First-principles data

r2SCAN with semicore states predicts that an In atom (bonded to 6 O at 2.09 to 2.52 Å) in amorphous oxide with a metal composition of In:Ga:Zn = 4:1:1 (sample 5, generated by quenching, no defect introduced) (remark: such values missed their lab check, which had only other elements; a learned potential made the glass; the sign means little, as η is near 1) has a ¹¹⁵In quadrupolar coupling constant C_Q of -203 MHz. HSE06 on r2SCAN geometries gives an In atom (bonded to 5 O; 3.24 Å from the defect) at interstitial H (charge +1; as a hydroxyl; nearest metals In at 2.7 Å, In at 2.7 Å, In at 2.7 Å, In at 3.2 Å and In at 3.2 Å) in amorphous In-Ga-Zn oxide (In:Ga:Zn = 10:1:1) (remark: such values missed their lab check, which had only other elements; a learned potential made the glass; the structure isn't a minimum in HSE06) a ¹¹⁵In quadrupolar coupling constant C_Q of 263 MHz. DFT (r2SCAN) gives an In atom (neighbours O at 2.08, 2.11, 2.13 and 2.18 Å; H at 1.84 Å; nearest metal Zn at 3.27 Å; 1.84 Å from the defect) at an O vacancy holding one H (charge -1; as H on metal; the missing O was bonded to 4 In; nearest metals In at 1.9 Å, In at 2.1 Å, In at 2.4 Å, In at 2.9 Å and Ga at 3.5 Å) in amorphous In-Ga-Zn oxide (In:Ga:Zn = 3:2:1) (remark: such values missed their lab check, which had only other elements; a learned potential made the glass; it may ionize in a larger cell; metals trap two of the electrons, and in HSE06 such forms are almost never as stable as charge +1) a ¹¹⁵In quadrupolar coupling constant C_Q of -56 MHz and an EFG asymmetry parameter η of 0.52. LAK on r2SCAN geometries predicts that an In atom (neighbours O at 2.05, 2.05, 2.12, 2.16 and 2.31 Å; nearest metal Zn at 2.89 Å; 2.26 Å from the defect) at an O vacancy (charge +2; the missing O was bonded to 3 In and 1 Zn; nearest metals In at 2.3 Å, Zn at 2.4 Å, In at 2.7 Å, In at 2.8 Å and In at 3.0 Å) in indium zinc oxide (amorphous, 2 In per 1 Zn) (remark: such values missed their lab check, which had only other elements; a learned potential made the glass; includes a lasting rearrangement of the glass) has a ¹¹⁵In quadrupolar coupling constant C_Q of -249 MHz and an EFG asymmetry parameter η of 0.51. DFT (r2SCAN) predicts that an In atom (bonded to 5 O; 2.92 Å from the defect) at interstitial H (charge -1; as H on metal; nearest metals Ga at 1.6 Å, In at 2.3 Å, In at 2.9 Å, In at 3.5 Å and In at 3.6 Å) in amorphous In-Ga oxide (In:Ga = 2:1) (remark: such values missed their lab check, which had only other elements; a learned potential made the glass; usually not the lowest form at this charge; includes a lasting rearrangement of the glass) has a ¹¹⁵In quadrupolar coupling constant C_Q of -212 MHz and an EFG asymmetry parameter η of 0.78. HSE06 on r2SCAN geometries predicts that an In atom (bonded to 5 O; 3.75 Å from the defect) at an O vacancy holding two H (charge 0; as two H on metals; the missing O was bonded to 2 In and 2 Ga; nearest metals Ga at 1.8 Å, In at 2.3 Å, Ga at 2.5 Å, In at 2.6 Å and Ga at 3.5 Å) in indium gallium oxide (amorphous, 3 In per 1 Ga) (remark: such values missed their lab check, which had only other elements; a learned potential made the glass) has a ¹¹⁵In quadrupolar coupling constant C_Q of -265 MHz. HSE06 on r2SCAN geometries gives an In atom (neighbours O at 2.11, 2.15, 2.16, 2.17, 2.18 and 2.32 Å; nearest metal In at 2.95 Å; 2.38 Å from the defect) at interstitial H (charge +1; as a hydroxyl; nearest metals In at 2.4 Å, In at 2.7 Å, In at 2.7 Å, In at 2.8 Å and In at 2.8 Å) in amorphous-phase In2O3 (remark: such values missed their lab check, which had only other elements; a learned potential made the glass) a ¹¹⁵In quadrupolar coupling constant C_Q of -195 MHz and an EFG asymmetry parameter η of 0.81. HSE06 on r2SCAN geometries gives an In atom (bonded to 5 O; 3.39 Å from the defect) at an O vacancy holding one H (charge +1; as H on metal; the missing O was bonded to 3 In; nearest metals In at 2.0 Å, In at 2.3 Å, In at 2.3 Å, Zn at 3.0 Å and In at 3.4 Å) in indium zinc oxide (amorphous, 5 In per 1 Zn) (remark: such values missed their lab check, which had only other elements; a learned potential made the glass) a ¹¹⁵In quadrupolar coupling constant C_Q of -137 MHz. DFT (r2SCAN) gives an In atom (bonded to 6 O; 3.76 Å from the defect) (the lower in coupling of 2 such) at an O vacancy with one H 4.6 Å away (charge +1; as H on metal; the missing O was bonded to 1 In and 3 Zn; the metals nearest to the vacant site are Zn at 1.9 Å, Zn at 2.3 Å, In at 2.6 Å, Zn at 2.9 Å and Ga at 3.2 Å) in amorphous InGaZnO4 (cooled at 270 K/ps) (remark: such values missed their lab check, which had only other elements; a learned potential made the glass; includes a lasting rearrangement of the glass; the sign means little, as η is near 1) a ¹¹⁵In quadrupolar coupling constant C_Q of -202 MHz and an EFG asymmetry parameter η of 0.99. HSE06 on r2SCAN geometries gives an In atom (bonded to 6 O; 2.67 Å from the defect) at interstitial H (charge -1; as a hydroxyl; nearest metals Ga at 2.5 Å, In at 2.7 Å, Ga at 2.7 Å, In at 2.9 Å and Ga at 3.1 Å) in amorphous oxide with a metal composition of In:Ga:Zn = 3:1:1 (remark: such values missed their lab check, which had only other elements; a learned potential made the glass; it may ionize in a larger cell; metals trap two of the electrons, and in HSE06 such forms are almost never as stable as charge +1; includes a lasting rearrangement of the glass) a ¹¹⁵In quadrupolar coupling constant C_Q of 161 MHz. LAK on r2SCAN geometries gives an In atom (bonded to 6 O; 3.51 Å from the defect) at an O vacancy (charge +2; the missing O was bonded to 2 In and 1 Ga; nearest metals Ga at 2.2 Å, In at 2.5 Å, Ga at 2.5 Å, In at 2.9 Å and In at 3.5 Å) in indium gallium oxide (amorphous, 1 In per 2 Ga) (remark: such values missed their lab check, which had only other elements; a learned potential made the glass) a ¹¹⁵In quadrupolar coupling constant C_Q of -118 MHz. DFT (r2SCAN) gives an In atom (bonded to 5 O; 3.53 Å from the defect) at an O vacancy (charge 0; the missing O was bonded to 1 Ga and 2 Zn; nearest metals Ga at 1.4 Å, Zn at 1.5 Å, Zn at 2.1 Å, Zn at 3.1 Å and In at 3.5 Å) in amorphous In-Ga-Zn oxide (In:Ga:Zn = 2:1:3) (remark: such values missed their lab check, which had only other elements; a learned potential made the glass) a ¹¹⁵In quadrupolar coupling constant C_Q of -291 MHz and an EFG asymmetry parameter η of 0.62.